Calculated properties

When CH3OH* → CH3O* + H* on Ru(0001) at a MeCp precoverage of 1.9 nm⁻² (surface cell area 1.59 nm²) is calculated with rev-vdW-DF2 (remark: this method missed its lab check on clean surfaces' barriers; any barrier to entering the layer is left out), the energy of the transition state relative to the gas-phase reactant is 0.00 eV.

We ran HSE06 on r²SCAN geometries on interstitially incorporated Zr in amorphous Si3N4 (charge q = 0, average of all cells) (remark: not checked against measurements; a learned potential made the glass; an electronic state is unsure; the guest binds to a flaw of the glass in some cells; a lower path may be missing) and found that its barrier to migrate 10 Å from its lowest site is 5.42 eV.

We ran binary-encounter-Bethe (BEB) theory on G0W0 levels//ωB97X-D3(BJ) on gaseous Zr(O)H (name: hydridooxozirconium) (remark: not checked against measurements) and found that its total electron-impact ionization cross section at 50 eV is 7.67 Å², its total electron-impact ionization cross section at 70 eV is 7.87 Å², its total electron-impact ionization cross section at 100 eV is 7.54 Å², its total electron-impact ionization cross section at 200 eV is 5.95 Å², its total electron-impact ionization cross section at 500 eV is 3.50 Å² and its total electron-impact ionization cross section at 1000 eV is 2.13 Å².

We ran GGA-PBEsol on the band of the O-H stretch of hydrogen-bonded OH bonded to Hf and Si (one mode per cell) at the reacting site before the step O-HfCl3* + O → O-HfOCl2* + Cl (earlier: HfCl4 binds at O-H and loses Cl as HCl) on α-cristobalite SiO2(101) with 4.9 single silanols per nm² (1.6 nm² cell) and found that its mean length of the stretching bonds is 0.998 Å.

When Pca2₁ ZrO2 with Mg on 6.25% and W on 6.25% of the cation sites (no applied stress, random alloy modelled by one Zr28Mg2W2O64 SQS, single-domain, axis convention: 1 the longest axis, 3 parallel to P on the fluorite-referenced branch) is calculated with r²SCAN+rVV10 (remark: not checked against measurements), the elastic constant C11 is 328 GPa, the elastic constant C22 is 366 GPa, the elastic constant C33 is 360 GPa, the elastic constant C23 is 117 GPa, the elastic constant C13 is 91 GPa and the elastic constant C12 is 125 GPa.

When the reaction SiH3CH3(g) → SiH3* + CH3* (dissociative adsorption) at the two atoms of one dimer (bare Ge and bare Ge) on otherwise Cl-covered Ge(001)-2×1 (2.56 nm² cell) is calculated with HSE06-D3(BJ)//r²SCAN+rVV10 (remark: r2SCAN+rVV10 missed its lab check on barriers; a higher saddle may lie on the way), the activation barrier (from the adsorbed state) is 1.68 eV, the transition-state energy (relative to the separated reactants) is 0.64 eV and the reverse barrier is 2.56 eV.

We ran DLPNO-CCSD(T)/CBS//B3LYP-D4 plus ωB97M-V/SMD solvation on hydrolysis of the Si–N bond in the silicon nitride cluster model SiF3-NHSiH3 by water in aqueous solution (1 extra explicit H2O, pure water, associative mechanism) (remark: this method missed its lab check; ωB97M-V's Si-N barriers are far below those from measured etch rates) and found that its Gibbs energy barrier at 25 °C (largest rise from the reactants or any minimum reached first) is 69.8 kJ/mol and its log10 of the Eyring rate per bond in s⁻¹ (25 °C, in pure water) is 0.6.

When an Al atom (bonded to 4 O at 1.75 to 1.84 Å; 1.9 Å from the defect's centre; 0.9 Å into the amorphous Al2O3 from the interface) at an O vacancy (charge 0; 0.1 Å into the amorphous Al2O3 from the interface) in a stack of In2O3(001) (bixbyite, Ia-3) with an amorphous Al2O3 overlayer is calculated with HSE06 ΔSCF (remark: atoms' shifts narrowly missed their lab check; one small model of the interface; includes a wider rearrangement of the stack; the frozen core made Al's shifts 12% off in test molecules), the core-level Al 2p binding-energy shift (relative to the same atom without the defect) is 0.05 eV.

We ran r²SCAN+rVV10 on the removal of one surface atom as ZrF4(g) on F adsorbed on clean ZrN(100), coverage 7.2 nm⁻² (0.84 nm² surface cell) (remark: not checked against measurements; an upper bound) and found that its removal energy (at the easiest site found, with any ligands taken from the surface) is 4.47 eV.

When the W monomer on Cu(111) with a quarter of the first-layer atoms replaced by Sb is calculated with transition-state theory on PBEsol with r²SCAN+rVV10's prefactor (remark: not checked against measurements; the adatom is metastable, as it's lower once it enters or rearranges the surface; functionals disagree on its spin; the added element's arrangement is assumed; the prefactor is assumed, and may be tenfold off), the rate per path of exchange with a surface atom (25 °C) is 0.056 s⁻¹, the rate per path of exchange with a surface atom (100 °C) is 34 s⁻¹, the rate per path of exchange with a surface atom (250 °C) is 50000 s⁻¹ and the rate per path of exchange with a surface atom (400 °C) is 2.9e+06 s⁻¹.

When a single Cu adatom on Pt(111) under 3% of biaxial tension is calculated with transition-state theory on PBEsol (remark: not checked against measurements), the rate per path of hopping in the easiest direction (25 °C) is 9.2e+08 s⁻¹, the rate per path of hopping in the easiest direction (100 °C) is 4.6e+09 s⁻¹, the rate per path of hopping in the easiest direction (250 °C) is 2.8e+10 s⁻¹ and the rate per path of hopping in the easiest direction (400 °C) is 7.8e+10 s⁻¹.

When one H2O molecule on free-standing graphene containing a divacancy with 4 N atoms substituted at its rim (dissociative chemisorption state) is calculated with r²SCAN+rVV10 (remark: one such state, which may not be the lowest), the distance of its centre of mass from the sheet's mid-plane is 1.19 Å, the lateral distance of its centre of mass from the defect's centre is 0.88 Å, the Bader charge of the molecule's atoms together is 0.48 e, the shortest distance from the molecule's O to the sheet's N is 1.35 Å, the shortest distance from the molecule's H to the sheet's N is 1.04 Å and the longest O-H distance between the molecule's formerly bonded atoms is 2.208 Å.

When Si–N bond cleavage in the silicon nitride cluster model Si(NHSiH3)(NH2)2-NHSiH3 by HF with H3PO4 in aqueous solution (associative mechanism, 3 additional explicit waters, preformed etchant complex at 1 mol/L) is calculated with LC-ωPBE-D3(BJ)/SMD//B3LYP-D4 (remark: this method missed its lab check), the Gibbs energy of the third intermediate relative to the separated reactants (adduct, 25 °C) is -95.4 kJ/mol, the Gibbs energy of the fourth transition state relative to the separated reactants (Si-N breaks, 25 °C) is -69.7 kJ/mol and the Gibbs energy of the product complex relative to the separated reactants (25 °C) is -111.5 kJ/mol.

When gaseous PMe2(NiPr2) (name: (diisopropylamino)dimethylphosphine) is calculated with PBE0-D3(BJ)//ωB97X-D3(BJ) (remark: not checked against measurements), the vertical ionization energy is 7.56 eV and the adiabatic ionization energy is 6.83 eV.

When dissolved Pd in MoP in P-6m2 (rich limits set by the pure elements or spontaneous vacancies, ignoring other compounds) is calculated with optB86b-vdW on r²SCAN geometries (remark: the same calculation in r2SCAN missed its lab check; this route is in doubt), the equilibrium activation energy of diffusion by Mo vacancies, from its most stable site (Mo-rich) is 5.94 eV and the equilibrium activation energy of diffusion by Mo vacancies, from its most stable site (P-rich) is 4.57 eV.

We ran HSE06 on r²SCAN+rVV10 geometries on monoclinic Hf0.75Zr0.25O2 (P21/c) alloyed with Ge at 6.25% of the metal sites (zero pressure, one Hf23Zr7Ge2O64 SQS) (remark: not checked against measurements) and found that its energy relative to the polar Pca21 phase is -62.0 meV per formula unit.